DFT results

Re on Cu's site in amorphous Cu50Zr50, mean over sites
functional: RPBE on r2SCAN geometries
remark: not checked against measurements; a learned potential made the glass; some hops end in hardly any well; only 1 site gave a value; sites were chosen for an easy hop of the host's atom
barrier to hop into a neighbouring Cu vacancy: 0.59 eV